First-principles data

With r²SCAN, we obtain for a crystalline Ir$_3$Ni/amorphous HfO$_2$ gate stack, interfacial oxygen 2 nm⁻² (remark: a learned potential made the glass) a metal work function after separation from the dielectric of 5.868 eV and a work of separation W$_{sep}$ without relaxation of 1.706 J/m².

Calculations on Al3Ag on amorphous Al2O3 with r²SCAN (remark: a learned potential made the glass) yield a metal work function after separation from the dielectric of 4.158 eV and a work of separation W$_{sep}$ without relaxation of 1.421 J/m².

Calculations on a crystalline Ti$_3$WN$_4$/amorphous Al$_2$O$_3$ gate stack, interfacial oxygen 2 nm⁻² with r²SCAN (remark: a learned potential made the glass) yield a metal work function after separation from the dielectric of 4.702 eV and a work of separation W$_{sep}$ without relaxation of 2.846 J/m².

With r²SCAN, we obtain for a largely disordered Lu$_3$Ag/amorphous ZrO$_2$ gate stack, interfacial oxygen 7 nm⁻² (remark: a learned potential made the glass) a metal work function after separation from the dielectric of 3.644 eV.

Calculations on a crystalline Ag/amorphous HfO$_2$ gate stack, interfacial oxygen 7 nm⁻² with r²SCAN (remark: a learned potential made the glass) yield a metal work function after separation from the dielectric of 5.325 eV and a work of separation W$_{sep}$ without relaxation of 3.218 J/m².

Calculations on a largely disordered Y$_3$Ir/amorphous Al$_2$O$_3$ gate stack, interfacial oxygen 2 nm⁻² with r²SCAN (remark: a learned potential made the glass) yield a metal work function after separation from the dielectric of 3.044 eV and a work of separation W$_{sep}$ without relaxation of 3.102 J/m².

With r²SCAN, we obtain for a Mo$_3$Ba/amorphous HfO$_2$ gate stack (remark: a learned potential made the glass) a metal work function after separation from the dielectric of 2.470 eV and a work of separation W$_{sep}$ without relaxation of 2.340 J/m².

Calculations on a crystalline AuRe/amorphous Al$_2$O$_3$ gate stack, interfacial oxygen 7 nm⁻² with r²SCAN (remark: a learned potential made the glass) yield a metal work function after separation from the dielectric of 5.801 eV and a work of separation W$_{sep}$ without relaxation of 1.864 J/m².

Calculations on a CrW/amorphous ZrO$_2$ gate stack with r²SCAN (remark: a learned potential made the glass) yield a metal work function after separation from the dielectric of 4.277 eV and a work of separation W$_{sep}$ without relaxation of 3.159 J/m².

Calculations on a W$_3$Rh/amorphous HfO$_2$ gate stack with r²SCAN (remark: a learned potential made the glass) yield a metal work function after separation from the dielectric of 4.299 eV and a work of separation W$_{sep}$ without relaxation of 2.507 J/m².

Calculations on a HfSn/amorphous Al$_2$O$_3$ gate stack with r²SCAN (remark: a learned potential made the glass) yield a metal work function after separation from the dielectric of 4.102 eV and a work of separation W$_{sep}$ without relaxation of 1.184 J/m².

Calculations on a crystalline Ni$_3$W/amorphous ZrO$_2$ gate stack, interfacial oxygen 2 nm⁻² with r²SCAN (remark: a learned potential made the glass) yield a metal work function after separation from the dielectric of 5.514 eV and a work of separation W$_{sep}$ without relaxation of 2.887 J/m².